Formula  Space group  Functional  Result
C24H30N6O6S4  P-1  r2SCAN+rVV10  N 2p electron count per atom (filled states) 4.2; occupied N 2p band centre relative to the VBM -6.02 eV; S 3p electron count per atom (filled states) 2.6; occupied S 3p band centre relative to the VBM -4.63 eV
sodium mercury tin iodide (Na2HgSnI6)  R3, #146  r2SCAN+rVV10  Hg 5d electron count per atom (filled states) 10; occupied Hg 5d band centre relative to the VBM -6.80 eV; Sn 5s electron count per atom (filled states) 1.9; occupied Sn 5s band centre relative to the VBM -5.04 eV; Sn 5p electron count per atom (filled states) 1.7; I 5p electron count per atom (filled states) 5.5
C12H14Cl6N2Pu  P-1, #2  r2SCAN+rVV10  N 2p electron count per atom (filled states) 3.4; occupied N 2p band centre relative to the VBM -6.99 eV; H 1s electron count per atom (filled states) 0.6; occupied H 1s band centre relative to the VBM -5.92 eV; Pu 6d electron count per atom (filled states) 1.6; occupied Pu 6d band centre relative to the VBM -2.33 eV
La4Ni2Au intermetallic  Cc, #9  r2SCAN  Au 5d electron count per atom (filled states) 9.5; normalized first moment of the occupied Au 5d projected density of states about E_F -5.03 eV
orthorhombic LiGaS2  -  r2SCAN  Ga 4s electron count per atom (filled states) 0.9; occupied Ga 4s band centre relative to the VBM -7.05 eV; Ga 4p electron count per atom (filled states) 1.7; S 3p electron count per atom (filled states) 4.8; occupied S 3p band centre relative to the VBM -1.75 eV
2H-WTe2  P63/mmc  r2SCAN+rVV10  W 5d electron count per atom (filled states) 5.2; occupied W 5d band centre relative to the VBM -2.49 eV; Te 5s electron count per atom (filled states) 1.8; occupied Te 5s band centre relative to the VBM -11.46 eV; Te 5p electron count per atom (filled states) 4.1; occupied Te 5p band centre relative to the VBM -3.30 eV
Ba4GaBi intermetallic  C2/c, #15  r2SCAN  Ba 5p electron count per atom (filled states) 6.0; normalized first moment of the occupied Ba 5p projected density of states about E_F -14.50 eV; Ga 4s electron count per atom (filled states) 1.7; normalized first moment of the occupied Ga 4s projected density of states about E_F -5.30 eV; Ga 4p electron count per atom (filled states) 3.4; normalized first moment of the occupied Ga 4p projected density of states about E_F -0.62 eV
Li8HgAl2 intermetallic  R-3m, #166  r2SCAN  Hg 5d electron count per atom (filled states) 10; normalized first moment of the occupied Hg 5d projected density of states about E_F -7.56 eV; Al 3p electron count per atom (filled states) 3.0; normalized first moment of the occupied Al 3p projected density of states about E_F -1.51 eV
ordered Mg0.75Hg0.25  R32, #155  r2SCAN  Hg 5d electron count per atom (filled states) 9.9; normalized first moment of the occupied Hg 5d projected density of states about E_F -8.16 eV
HgCdO2  C2/m  r2SCAN  Hg 5d electron count per atom (filled states) 9.6; occupied Hg 5d band centre relative to the VBM -6.65 eV; Cd 4d electron count per atom (filled states) 9.9; occupied Cd 4d band centre relative to the VBM -6.34 eV; O 2p electron count per atom (filled states) 5.2; occupied O 2p band centre relative to the VBM -2.46 eV
Sr2Pd3Ga4Al intermetallic  P-4m2, #115  r2SCAN  Al 3p electron count per atom (filled states) 2.3; normalized first moment of the occupied Al 3p projected density of states about E_F -3.30 eV
Ba2Mg4AgSn3  P-4m2  r2SCAN  Ba 5p electron count per atom (filled states) 6.0; normalized first moment of the occupied Ba 5p projected density of states about E_F -14.03 eV; Ag 4d electron count per atom (filled states) 9.9; normalized first moment of the occupied Ag 4d projected density of states about E_F -5.16 eV; Sn 5s electron count per atom (filled states) 1.7; normalized first moment of the occupied Sn 5s projected density of states about E_F -7.31 eV
barium scandium vanadium oxide (BaScV2O8)  P-3m1, #164  r2SCAN  Ba 5p electron count per atom (filled states) 5.9; normalized first moment of the occupied Ba 5p projected density of states about E_F -10.10 eV; Sc 3d electron count per atom (filled states) 1.1; normalized first moment of the occupied Sc 3d projected density of states about E_F -2.70 eV; V 3d electron count per atom (filled states) 2.9; normalized first moment of the occupied V 3d projected density of states about E_F -2.84 eV
YPd4CuIn2  R-3m  r2SCAN  Y 4d electron count per atom (filled states) 2.0; normalized first moment of the occupied Y 4d projected density of states about E_F -2.88 eV; Pd 4d electron count per atom (filled states) 9.4; normalized first moment of the occupied Pd 4d projected density of states about E_F -3.18 eV; Cu 3d electron count per atom (filled states) 9.8; normalized first moment of the occupied Cu 3d projected density of states about E_F -2.35 eV
potassium thallium indium iodide (K3Tl4InI8)  R-3m, #166  r2SCAN+rVV10  K 3p electron count per atom (filled states) 6.0; occupied K 3p band centre relative to the VBM -13.82 eV; Tl 6s electron count per atom (filled states) 2.0; occupied Tl 6s band centre relative to the VBM -4.71 eV; Tl 6p electron count per atom (filled states) 0.9; In 5s electron count per atom (filled states) 1.9
nickel aluminum germanide (Ni5Al3Ge2)  Cmcm, #63  r2SCAN  Ni 3d electron count per atom (filled states) 8.9; normalized first moment of the occupied Ni 3d projected density of states about E_F -2.37 eV; Al 3p electron count per atom (filled states) 2.3; normalized first moment of the occupied Al 3p projected density of states about E_F -4.31 eV; Ge 4s electron count per atom (filled states) 1.4; normalized first moment of the occupied Ge 4s projected density of states about E_F -9.48 eV
La3AgZn intermetallic  Cmcm, #63  r2SCAN  Zn 3d electron count per atom (filled states) 9.9; normalized first moment of the occupied Zn 3d projected density of states about E_F -7.15 eV
aluminum fluoride (AlF3)  Pm-3m, #221  r2SCAN  Al 3p electron count per atom (filled states) 0.5; occupied Al 3p band centre relative to the VBM -3.73 eV; F 2p electron count per atom (filled states) 5.7; occupied F 2p band centre relative to the VBM -2.11 eV
Eu5Ge3  I4/mcm  r2SCAN  Ge 4p electron count per atom (filled states) 3.0; normalized first moment of the occupied Ge 4p projected density of states about E_F -1.54 eV
Fe4Rh5In  P4/mmm  r2SCAN  Fe 3d electron count per atom (filled states) 6.4; normalized first moment of the occupied Fe 3d projected density of states about E_F -4.06 eV; Rh 4d electron count per atom (filled states) 8.4; normalized first moment of the occupied Rh 4d projected density of states about E_F -3.13 eV; In 5s electron count per atom (filled states) 1.0; normalized first moment of the occupied In 5s projected density of states about E_F -6.90 eV
La3Pd4Ga2 intermetallic  C2/m, #12  r2SCAN  La 5d electron count per atom (filled states) 2.0; normalized first moment of the occupied La 5d projected density of states about E_F -2.27 eV; La 4f electron count per atom (filled states) 0.2; normalized first moment of the occupied La 4f projected density of states about E_F -2.09 eV; Pd 4d electron count per atom (filled states) 9.2; normalized first moment of the occupied Pd 4d projected density of states about E_F -3.43 eV
TiIrGa2 intermetallic  Cmcm, #63  r2SCAN  Ti 3d electron count per atom (filled states) 2.8; normalized first moment of the occupied Ti 3d projected density of states about E_F -1.75 eV; Ir 5d electron count per atom (filled states) 8.0; normalized first moment of the occupied Ir 5d projected density of states about E_F -3.05 eV; Ga 4s electron count per atom (filled states) 1.1; normalized first moment of the occupied Ga 4s projected density of states about E_F -7.32 eV
lead titanium oxide (Pb4TiO6)  Cc, #9  r2SCAN  O 2p electron count per atom (filled states) 4.9; occupied O 2p band centre relative to the VBM -2.37 eV
AgAu3In intermetallic  P21/m, #11  r2SCAN  In 5p electron count per atom (filled states) 2.4; normalized first moment of the occupied In 5p projected density of states about E_F -4.19 eV
Y6N3SeS2  C2/m, #12  r2SCAN  S 3p electron count per atom (filled states) 4.7; normalized first moment of the occupied S 3p projected density of states about E_F -4.91 eV
C12H8Hg2I4N6  P-1, #2  r2SCAN+rVV10  H 1s electron count per atom (filled states) 0.7; occupied H 1s band centre relative to the VBM -6.41 eV; I 5p electron count per atom (filled states) 5.5; occupied I 5p band centre relative to the VBM -1.13 eV
Ag4SeF2  Fdd2, #43  r2SCAN  Ag 4d electron count per atom (filled states) 9.9; normalized first moment of the occupied Ag 4d projected density of states about E_F -3.29 eV; Se 4p electron count per atom (filled states) 4.8; normalized first moment of the occupied Se 4p projected density of states about E_F -3.28 eV; F 2p electron count per atom (filled states) 5.7; normalized first moment of the occupied F 2p projected density of states about E_F -4.66 eV
C3H5AgOS2  P21/c  r2SCAN+rVV10  Ag 4d electron count per atom (filled states) 9.8; occupied Ag 4d band centre relative to the VBM -2.94 eV; H 1s electron count per atom (filled states) 0.7; occupied H 1s band centre relative to the VBM -5.94 eV; C 2p electron count per atom (filled states) 2.6; occupied C 2p band centre relative to the VBM -6.00 eV
Ba6Au2Al intermetallic  Fmmm, #69  r2SCAN+rVV10  Ba 5p electron count per atom (filled states) 6.0; normalized first moment of the occupied Ba 5p projected density of states about E_F -14.34 eV; Au 5d electron count per atom (filled states) 9.8; normalized first moment of the occupied Au 5d projected density of states about E_F -4.49 eV; Al 3p electron count per atom (filled states) 3.3; normalized first moment of the occupied Al 3p projected density of states about E_F -0.83 eV
YScCr2B8  P2/m  r2SCAN  B 2p electron count per atom (filled states) 2.5; normalized first moment of the occupied B 2p projected density of states about E_F -4.55 eV
Cs2AsTe3  P21/c, #14  r2SCAN+rVV10  Cs 5p electron count per atom (filled states) 6.0; occupied Cs 5p band centre relative to the VBM -8.68 eV; As 4s electron count per atom (filled states) 1.8; occupied As 4s band centre relative to the VBM -10.73 eV; As 4p electron count per atom (filled states) 3.2; occupied As 4p band centre relative to the VBM -3.49 eV
cesium potassium gold oxide (CsK2AuO2)  Pnma, #62  r2SCAN  O 2p electron count per atom (filled states) 5.2; occupied O 2p band centre relative to the VBM -1.70 eV